Computed values

At the harmonic transition-state theory on rev-vdW-DF2 level, the reaction chd* → cyclo[CH2CHCHCHCHCH]* + H* on Rh(111) precovered with 1.9 acac per nm² (1.57 nm² cell, acac: acetylacetonate, chd: 1,3-cyclohexadiene) (remark: this method missed its lab check on clean surfaces' barriers; may be too fast, as any rise to the separated fragments isn't counted) shows a log10 of the forward rate constant in s⁻¹ (200 °C) of 11.5, a log10 of the forward rate constant in s⁻¹ (300 °C) of 11.8 and a log10 of the forward rate constant in s⁻¹ (400 °C) of 12.0.